Calculated properties

With r²SCAN, we obtain for perovskite-type ErRh3B a 5d orbital population per Er atom (occupied states) of 1.9, an Er 5d-band center vs. E_F (occupied states) of -2.69 eV, a 4d orbital population per Rh atom (occupied states) of 8.3, a Rh 4d-band center vs. E_F (occupied states) of -2.61 eV, a 2p orbital population per B atom (occupied states) of 2.4 and a B 2p-band center vs. E_F (occupied states) of -4.43 eV. With r²SCAN, we obtain for Ca3Pd2Au9 [Immm] a formation energy per atom of -0.55 eV atom⁻¹.